Computed values

With DFT-HSE06, we obtain for orthorhombic InLaCa$_{2}$S$_{4}$ [No. 65] (remark: doubtful: it includes the strain energy of another functional's geometry) an energy relative to the P2/m order of -14.08 meV/atom. Calculations on triclinic TiHfTe$_{4}$ [No. 2] with DFT-r2SCAN (remark: doubtful: it includes the strain energy of another functional's geometry) yield an energy relative to the P2/m order of -1.531 meV/atom. Calculations on orthorhombic ScYLi$_{2}$Te$_{4}$ [No. 65] with BLYP (remark: doubtful: it includes the strain energy of another functional's geometry) yield an energy relative to the P2/m order of 103.6 meV/atom. Calculations on ZrPtS4 [P2/c] with DFT (LDA) (remark: doubtful: it includes the strain energy of another functional's geometry) yield an energy relative to the P2/m order of -13.41 meV/atom. Calculations on Mg2ZrTaN4 [Cmmm] with HSEsol+SOC (remark: doubtful: it includes the strain energy of another functional's geometry) yield an energy relative to the P2/m order of -31.20 meV/atom. With HSE06+D3, we obtain for rhombohedral Ga$_{2}$SeS [No. 160] (R3m-ordered, unlike-pair fraction 50%) an energy relative to the P2/m order of 2.081 meV/atom. Calculations on ScAgSn2Se4 [P-1] (P-1 order) with DFT-r2SCAN yield an energy relative to the P2/m order of -32.22 meV/atom. With PET-MAD-S 1.6 (machine-learned potential), we obtain for monoclinic PtV$_{2}$Nb$_{2}$ [No. 6] (Pm-ordered, unlike-pair fraction 52%) an energy relative to the P2/m order of -14.17 meV/atom. Calculations on SrCaPb2Te4 [Imma] (Imma order with 46% unlike pairs) with HSEsol (remark: doubtful: it includes the strain energy of another functional's geometry) yield an energy relative to the P2/m order of 0.025 meV/atom. With mBEEF, we obtain for orthorhombic Sn$_{2}$PbCaTe$_{4}$ [No. 74] (Imma-ordered, unlike-pair fraction 46%) (remark: doubtful: it includes the strain energy of another functional's geometry) an energy relative to the P2/m order of 0.006 meV/atom. With HSEsol, we obtain for MnFe2SiGe [Pm] (remark: doubtful: it includes the strain energy of another functional's geometry) an energy relative to the P2/m order of -0.720 meV/atom. Calculations on orthorhombic Pb$_{4}$SSe$_{2}$Te [No. 74] (Imma-ordered, unlike-pair fraction 46%) with DFT-PBEsol yield an energy relative to the P2/m order of -0.025 meV/atom. Calculations on orthorhombic MgPbSn$_{2}$Te$_{4}$ [Imma] (ordering with Imma symmetry, 46% of pairs unlike) with DFT-r2SCAN yield an energy relative to the P2/m order of 0.081 meV/atom. Calculations on orthorhombic BiSnAg$_{2}$Te$_{4}$ [No. 74] (Imma-ordered, unlike-pair fraction 62%) with WC (remark: doubtful: it includes the strain energy of another functional's geometry) yield an energy relative to the P2/m order of 59.63 meV/atom. With DFT-r2SCAN, we obtain for monoclinic AlSc$_{3}$N$_{4}$ [No. 11] an energy relative to the P2/m order of -24.71 meV/atom. Calculations on orthorhombic Y$_{4}$SiGeTe$_{2}$ [No. 65] with optB88-vdW (remark: doubtful: it includes the strain energy of another functional's geometry) yield an energy relative to the P2/m order of 98.78 meV/atom. Calculations on TiPtO4 [P-421m] with DFT (LDA) (remark: doubtful: it includes the strain energy of another functional's geometry) yield an energy relative to the P2/m order of 7.963 meV/atom. With DFT-r2SCAN, we obtain for Ba2SrCdTe4 [Cmmm] an energy relative to the P2/m order of 44.33 meV/atom. With PET-MAD-S 1.6 (machine-learned potential), we obtain for La4PtSeS2 [Imma] (Imma order with 46% unlike pairs) an energy relative to the P2/m order of 0.429 meV/atom. Calculations on orthorhombic LaCdSrBaTe$_{4}$ [No. 74] (Imma-ordered, unlike-pair fraction 100%) with DFT-HSE06 (remark: doubtful: it includes the strain energy of another functional's geometry) yield an energy relative to the P2/m order of 15.37 meV/atom. With SevenNet-0 (machine-learned potential), we obtain for orthorhombic La$_{4}$GeAsSe$_{2}$ [No. 74] (Imma-ordered, unlike-pair fraction 46%) an energy relative to the P2/m order of 0.208 meV/atom. Calculations on monoclinic PtZr$_{2}$HfSe$_{8}$ [No. 6] with rev-vdW-DF2 yield an energy relative to the P2/m order of -3.765 meV/atom. Calculations on Ba4GeTeIBr [Imma] (Imma order with 50% unlike pairs) with DFT-HSE06 yield an energy relative to the P2/m order of 0.100 meV/atom. Calculations on triclinic InSbSe$_{4}$ [No. 1] with MACE-MPA-0 (machine-learned potential) (remark: doubtful: it includes the strain energy of another functional's geometry) yield an energy relative to the P2/m order of -18.92 meV/atom.